scandium yttrium indium oxide ScY2InO6 [R3, #146]
functional: rSCAN
remark: doubtful
direction-averaged hole mass mh (harmonic mean): 3.154 m₀

Al5BN6 [P3m1, #156]
functional: DFT-PBE
calculated minimum direct energy gap: 4.212 eV

In2GaSb3N6 [Cm, #8]
functional: DFT-PBEsol
D_calc: 6.112 g/cm^3
average nearest-neighbor distance ⟨dNN⟩: 2.020 Å
lattice parameter a: 12.81 Å
b: 3.373 Å
lattice parameter c: 9.640 Å
β (conventional cell): 102.4 °

Ru-W compound RuW7 [Im-3m, #229]
functional: DFT (LDA)
density of electronic states g(E) within roughly 0.2 eV on either side of the Fermi level: 0.724 states/eV per atom